First-principles data

| Compound | Symmetry | Theory | tin-119 chemical isomer shift [mm/s] |
|---|---|---|---|
| Cl₆Eu₂Sn | P3̄m1, no. 164 | r²SCAN+rVV10, calibrated | 4.40 |